First-principles data

SevenNet-l3i5 (machine-learned potential) gives Al₃PAs₂ (No. 156) (at 2 GPa) a cell volume per atom of 21.9 Å³/atom.